r2SCAN on HSE06 geometries predicts that a F interstitial defect adjacent to a H interstitial defect in monoclinic ZrO₂ (P2₁/c, no. 14) (charge -1, spin 1/2, about C1 symmetry, nucleus: Zr with 7 O at 2.11 to 2.30 Å and 1 H at 2.43 Å, with the most spin) (remark: hardly checked against measurements for such a metal; this charge is never the stable one; much of the isotropic part may be the PAW potential's error; the isotropic part is numerically unsure by about 3 MHz; the orbital term is left out, and may be large; the isotropic part lacks core polarization; in a test radical the isotropic part was over 25% off the all-electron value) has an isotropic ⁹¹Zr hyperfine coupling a of 54.0 MHz.

DD-PBE0 on HSE06 geometries gives a native O interstitial in monoclinic HfZrO₄ (Pc, no. 7) (polar orthorhombic phase, Hf and Zr in alternate (001) planes, charge -1, spin 1/2, about C1 symmetry, nucleus: Zr with 8 O at 2.07 to 2.51 Å, 2.11 Å from the atom with the most spin) (remark: this charge is never the stable one; the isotropic part is numerically unsure by about 3 MHz; the isotropic part lacks core polarization) an isotropic ⁹¹Zr hyperfine coupling a of 14.6 MHz.